crystal & space group & case & method & theoretical band-gap energy [eV] & measured \\
\hline
S$_{2}$W & P6$_{3}$/mmc & +4.5% biaxial strain in the (0001) plane & GFN1-xTB (tight binding) & 0.90 & unstrained S2W (P63/mmc): band gap = 1.4 eV (indirect, bulk) \\
hexagonal CdSe & - & - & PBE+D3(BJ) & 0.62 & band gap = 1.73 eV (wurtzite) \\